DFT results

At the HISS level, the titanium-vacancy pair (Ti_Ga–v_O) in beta-Ga₂O₃ (Ga site with 6 O neighbours at a mean 2.00 Å and O site with 4 Ga neighbours at a mean 2.01 Å, magnetic moment 0 μ_B at q = +3 and 1 μ_B at q = +2) (remark: one charge is never the lowest (negative U); the pair isn't bound at some charges; the host also self-traps holes; such values missed their lab check) shows a vertical emission energy for recombination of a valence band hole with the defect in charge state +2 of 1.92 eV and an E_abs for hole photoemission to the valence band from q = +3 (vertical) of 4.32 eV.